{"formula": "F-43m ZnSe with [P_Se] = 1.4×10²¹ cm⁻³ (6.25% of Se sites)", "case": "periodic array of neutral dopants, at the undoped r2SCAN lattice, no spin-orbit coupling", "xc": "TASK on r2SCAN geometries", "remark": "not checked against measurements", "Fermi-surface spectral weight of the unfolded band [%]": 69, "projection of the band onto P atoms at the Fermi surface [%]": 16, "contribution of the replaced host atom to the band at the Fermi surface before doping [%]": 4.8}